DFT results

crystal  space group  case  method  lattice thermal conductivity (a) [W/(m K)]  lattice thermal conductivity (b) [W/(m K)]  lattice thermal conductivity (c) [W/(m K)]
Gd2NBr3  P-1  at 600 K  r2SCAN+rVV10  0.49  0.53  0.72
Tl2Nb6VCl18  R-3  at 300 K  r2SCAN+U  0.35  0.35  0.42